AgAuAl2Te4 (I-42m) was studied in r²SCAN+rVV10, where its B_0 equals 54 GPa.

Within r²SCAN, ZnPd₃Mn₂ (#10) is found to have a shortest Pd–Zn bond length of 2.64 Å and a shortest Mn–Pd bond length of 2.68 Å.

KTbP4O12 (P21) was studied in r²SCAN shifted to the HSE06 gap, where its refractive index in the long-wavelength limit equals 1.60, its optical permittivity ε_opt equals 2.56, its optical constant n at 589 nm equals 1.61, its static electronic birefringence equals 0.007, its birefringence (λ = 589 nm) equals 0.008 and its Abbe coefficient equals 80.

Zr4FeSi (P4/mcc) was studied in r²SCAN, where its site-projected magnetic moment of Zr equals -0.19 μ_B and its site-projected magnetic moment of Fe equals 2.32 μ_B.